DFT results

ScGe2TaO8 (I-4m2) was studied in SevenNet-0+D3(BJ) (machine-learned potential), where its bulk modulus K equals 206 GPa.
Ti3S (Cmcm) was studied in DFT-LDA (remark: doubtful: it includes the strain energy of another functional's geometry), where its formation energy equals -1.0 eV per atom.
Within r2SCAN meta-GGA, Pd substituting for Ag in Cs4Au3Ag (Pmm2) (1 in 4) is found to have an a-axis lattice constant of 5.000 angstrom, a b-axis length of 5.121 angstrom, a length of lattice vector c of 12.76 angstrom, a mean dopant–neighbour distance over the 2 closest atoms of 2.672 angstrom and a ΔV_atom/V_atom of -0.497 %.
The (100) surface of CsKPdH4 (I-4m2) (9.1 Å film) was studied in r2SCAN meta-GGA, where its electron affinity (EA) equals 1.5 eV.
Within HSE12s+SOC, a two-dimensional crystal of NiTe (R3m) (1-layer-thick film) is found to have a calculated band gap of 0.0 eV.
A two-dimensional crystal of LuHCl (R-3m) (thickness of 3 layers) was studied in optPBE-vdW, where its WF equals 3.4 eV.
Within N12-SX, the CsAlH2 (100) surface (Cmcm) (11.9 Å thick film) is found to have a calculated band gap of 0.8 eV.
A neutral Sr vacancy in SrHfIr2Al (I-4m2) (25-atom cell, from the pure elements) was studied in DFT-LDA (remark: doubtful: it includes the strain energy of another functional's geometry), where its E_f equals 3.9 eV.